{"formula": "Na3Ag2AuF6", "sg": "C2/m", "case": "+1.6% biaxial strain parallel to (001), zero out-of-plane strain", "xc": "DFT (r2SCAN)", "average distance from each atom to its closest neighbor [Å]": 2.098, "min. Ag–1NN distance [Å]": 2.078, "longest Ag–neighbour distance in the first coordination sphere [Å]": 2.078}
{"formula": "MgSn", "sg": "Pm-3m", "case": "constrained to the InSn lattice", "xc": "DFT (r2SCAN)", "average distance from each atom to its closest neighbor [Å]": 3.272, "Mg-site bond length averaged over the 8 nearest neighbours [Å]": 3.272}